DFT results

crystal  space group  theory  result
MnCu15Au4  P4/mmm  r²SCAN  sizes of spin moments (with spin-orbit coupling, Mn) 3.88 μB
Ba2AuAl4Si3  P-4m2  r²SCAN  nearest neighbours (Al–Si) 2.61 Å; nearest neighbours (Au–Al) 2.61 Å; nearest neighbours (Ba–Au) 3.46 Å
Cs2RbMgI5  Immm  r²SCAN+rVV10  electron density of states mass 0.40 m_e; effective density of conduction states at 300 K 6.5e+18 per cm³; distance to the next conduction band 0.39 eV; hole mass 1.4 m_e; hole density of states mass 5.2 m_e; effective density of valence states at 300 K 3e+20 per cm³
Rh7Ir2  P-31m  r²SCAN  mean Bader charge (Rh) 0.03 e; mean Bader charge (Ir) -0.10 e